According to transition-state theory on rev-vdW-DF2//r2SCAN+rVV10, the reaction RuCpEt(CO)2 → Ru(C5H5)Et(CO)* + CO* (RuCpEt(CO)2 = dicarbonyl(cyclopentadienyl)(ethyl)ruthenium) at a full inhibitor layer of aniline (bound by aniline → C6H6N* + ½ H2; 1.9 per nm²) on clean (0001) surface of ruthenium (A = 1.57 nm², P = 10 Pa) (remark: not checked against measurements; the inhibitors move aside, over an unknown barrier; with estimated vibrations) has a log10 of the rate constant of the reaction from the adsorbed state in s⁻¹ (250 °C) of 12.2. At the transition-state theory on HSE06-D3(BJ)//r2SCAN+rVV10 level, the reaction C3H9Si* + H2O → C3H10OSi + H* at a full inhibitor layer of methoxytrimethylsilane (bound by SiMe3(OMe) + H* → SiC3H9* + CH4O; 2.5 per nm²) on a-HfO2 (6.7 OH/nm²) (A = 1.19 nm², P = 10 Pa) (remark: r2SCAN+rVV10 missed its lab check on layers' densities and losses; one patch of a glass that a learned potential made; with estimated vibrations) shows a log10 of the rate constant of the reaction from the adsorbed state in s⁻¹ (250 °C) of -7.2. According to transition-state theory on optB88-vdW//r2SCAN+rVV10, the reaction Ru(EtCp)(NC4H4) → Ru(EtCp)* + NC4H4* (Ru(EtCp)(NC4H4) = (ethylcyclopentadienyl)(pyrrolyl)ruthenium) on bare Cu(111) (0.88 nm² cell, gas at 10 Pa) (remark: r2SCAN+rVV10 missed its lab check on sticking probabilities; a lower, reacted state exists; crowded by its periodic images) has a log10 of the rate constant of the reaction from the adsorbed state in s⁻¹ (250 °C) of 0.9. At the transition-state theory on optB88-vdW//r2SCAN+rVV10 level, the reaction MoCl5 → MoCl5* (between the inhibitors) at a full inhibitor layer of methanethiol (bound by MeSH → CH3S* + ½ H2; 6.2 per nm²), less one molecule per cell, on bare TiN(100) (1.78 nm² cell, gas at 10 Pa) (remark: not checked against measurements; from a constrained structure, not a true saddle; its electronic state is in doubt; the adsorbed precursor is ionized, so this holds only at about one per cell; the top may be a constrained point on the way into the layer; with estimated vibrations) shows a log10 of the rate constant of the reaction from the adsorbed state in s⁻¹ (400 °C) of 11.1. At the transition-state theory on rev-vdW-DF2//r2SCAN+rVV10 level, the reaction [CH3O]* + Hf(NMe2)4 → NMe2* + [CH3O]Hf(NMe2)3 (Hf(NMe2)4 = tetrakis(dimethylamido)hafnium) at a full inhibitor layer of trimethoxy(propyl)silane (bound by Si(nPr)(OMe)3 → SiC5H13O2* + CH3O*; 1.3 per nm²) on clean (001) surface of C54-type TiSi2 (A = 1.57 nm², P = 10 Pa) (remark: not checked against measurements; a higher saddle may lie on the way; an unconfirmed saddle; the slab has a lower form; with estimated vibrations) shows a log10 of the rate constant of the reaction from the adsorbed state in s⁻¹ (250 °C) of -3.6. At the transition-state theory on rev-vdW-DF2//r2SCAN+rVV10 level, the reaction Ru(cymene)(chd) → C16H21Ru* + H* (by C-H scission; Ru(cymene)(chd) = (1,3-cyclohexadiene)(p-cymene)ruthenium) on amorphous WO3 slab with a surface OH density of 4.1 per nm², modeling the native oxide on tungsten (A = 1.46 nm², P = 10 Pa) (remark: this method missed its lab check on sticking probabilities; a lower path may exist; an electron probably moves on adsorption; one patch of a glass that a learned potential made; the adsorbed molecule is an ion; with estimated vibrations) shows a log10 of the rate constant of the reaction from the adsorbed state in s⁻¹ (250 °C) of 0.5. According to transition-state theory on optB88-vdW//r2SCAN+rVV10, the reaction O-H* + Si3H8 → O-SiH2(SiH3)* + SiH4 on a-Al2O3 (7.2 OH/nm²) (A = 1.11 nm², P = 10 Pa) (remark: r2SCAN+rVV10 missed its lab check on sticking probabilities; a higher saddle may lie on the way; includes a surface proton's move; one patch of a glass that a learned potential made; other bonds change too; the slab has a lower form; with estimated vibrations) has a log10 of the rate constant of the reaction from the adsorbed state in s⁻¹ (250 °C) of 1.0. At the transition-state theory on optB88-vdW//r2SCAN+rVV10 level, the reaction MoOCl4 → MoOCl4* (between the inhibitors) at a full inhibitor layer of butanethiol (bound by BuSH → C4H9S* + ½ H2; 5.9 per nm²) on clean (110) surface of molybdenum (A = 1.54 nm², P = 10 Pa) (remark: not checked against measurements; each molecule is taken to wait as the bound ion; from a constrained structure, not a true saddle; the adsorbed precursor is ionized, so this holds only at about one per cell; the inhibitors move aside, over an unknown barrier; the top may be a constrained point on the way into the layer; with estimated vibrations) shows a log10 of the rate constant of the reaction from the adsorbed state in s⁻¹ (400 °C) of -6.0. At the transition-state theory on HSE06-D3(BJ)//r2SCAN+rVV10 level, the reaction O-H* + Ru(chd)(CO)3 → O-Ru(CO)3(chd·H)* (Ru(chd)(CO)3 = tricarbonyl(1,3-cyclohexadiene)ruthenium) on Cu2O(100) model of the Cu native oxide, with 5.6 bridging OH sites per nm² (A = 1.43 nm², P = 10 Pa) (remark: r2SCAN+rVV10 missed its lab check on sticking probabilities; a lower path may exist; with estimated vibrations) shows a log10 of the rate constant of the reaction from the adsorbed state in s⁻¹ (250 °C) of -4.7. According to transition-state theory on optB88-vdW//r2SCAN+rVV10, the reaction Ru(EtCp)2 → Ru(EtCp)* + EtCp* (Ru(EtCp)2 = bis(ethylcyclopentadienyl)ruthenium) on a-Ta2O5 (4.7 OH/nm²) (A = 1.27 nm², P = 10 Pa) (remark: r2SCAN+rVV10 missed its lab check on sticking probabilities; a lower path may exist; one patch of a glass that a learned potential made; the slab has a lower form; with estimated vibrations) has a log10 of the rate constant of the reaction from the adsorbed state in s⁻¹ (250 °C) of -15.5. According to transition-state theory on optB88-vdW//r2SCAN+rVV10, the reaction N-H* + HfCp(OMe)3 → N-Hf(C5H5)(OMe)2* + MeOH (HfCp(OMe)3 = (cyclopentadienyl)trimethoxohafnium) at a full inhibitor layer of acetylacetone (enol) (bound by Hacac + NH2* → C5H7O2* + NH3; 3.4 per nm²) on amorphous Si3N4 with surface densities of 4.3 NH2 and 4.3 NH per nm² (A = 1.16 nm², P = 10 Pa) (remark: not checked against measurements; from a constrained structure, not a true saddle; its edge-sharing tetrahedra may be unusually reactive; one patch of a glass that a learned potential made; the slab has a lower form; with estimated vibrations) has a log10 of the rate constant of the reaction from the adsorbed state in s⁻¹ (250 °C) of -35.3. According to transition-state theory on optB88-vdW//r2SCAN+rVV10, the reaction [C3H9O3Si]* + HfCp(NMe2)3 → NMe2* + [C3H9O3Si]Hf(C5H5)(NMe2)2* (HfCp(NMe2)3 = (cyclopentadienyl)tris(dimethylamido)hafnium) at a full inhibitor layer of trimethoxy(phenyl)silane (bound by SiPh(OMe)3 → SiC9H13O3* + ½ H2; 1.3 per nm²) on clean (110) surface of tungsten (A = 1.48 nm², P = 10 Pa) (remark: not checked against measurements; with estimated vibrations) has a log10 of the rate constant of the reaction from the adsorbed state in s⁻¹ (250 °C) of -15.5. According to transition-state theory on rev-vdW-DF2//r2SCAN+rVV10, the reaction O-[C4H12NSi]* + WF6 → O-WF5* + [C4H12NSi]F at a full inhibitor layer of bis(dimethylamino)dimethylsilane (bound by SiMe2(NMe2)2 + H* → SiC4H12N* + C2H7N; 2.1 per nm²), less one molecule per cell, on a-SiO2 (4.1 OH/nm²) (A = 1.45 nm², P = 10 Pa) (remark: not checked against measurements; one patch of a glass that a learned potential made; the reference layer relaxed to a lower form; the slab has a lower form; with estimated vibrations) has a log10 of the rate constant of the reaction from the adsorbed state in s⁻¹ (400 °C) of -4.0. At the transition-state theory on ωB97M-V//r2SCAN+rVV10 level, the reaction NH2* + BuPO3H2 → O2P(OH)Bu* + NH3 (BuPO3H2 = butylphosphonic acid) on AlN(0001) fully covered by NH2 and NH3 in a 3:1 ratio, one per top Al site (A = 1.00 nm², P = 10 Pa) (remark: r2SCAN+rVV10 missed its lab check on sticking probabilities; a higher saddle may lie on the way; the polar slab has an unscreened field; with estimated vibrations) shows a log10 of the rate constant of the reaction from the adsorbed state in s⁻¹ (250 °C) of -14.8. According to transition-state theory on rev-vdW-DF2//r2SCAN+rVV10, the reaction Zr(NMe2)4 → Zr(NMe2)3* + NMe2* (Zr(NMe2)4 = tetrakis(dimethylamido)zirconium) at a full inhibitor layer of acetic acid (bound by AcOH + OH* → C2H3O2* + H2O; 4.5 per nm²), less one molecule per cell, on hydroxylated monoclinic ZrO2(-111), with 4.5 bridging OH per nm² (1.33 nm² cell, gas at 10 Pa) (remark: not checked against measurements; from a constrained structure, not a true saddle; with estimated vibrations) has a log10 of the rate constant of the reaction from the adsorbed state in s⁻¹ (250 °C) of -1.7. According to transition-state theory on ωB97M-V//r2SCAN+rVV10, the reaction Ru(tmm)(CO)3 → Ru(tmm)(CO)2* + CO (Ru(tmm)(CO)3 = tricarbonyl(trimethylenemethane)ruthenium) at a full inhibitor layer of butylphosphonic acid (bound by BuPO3H2 + OH* → PC4H10O3* + H2O; 3.4 per nm²) on a-TiO2 (4.1 OH/nm²) (A = 1.46 nm², P = 10 Pa) (remark: not checked against measurements; one patch of a glass that a learned potential made; with estimated vibrations) has a log10 of the rate constant of the reaction from the adsorbed state in s⁻¹ (250 °C) of -9.3.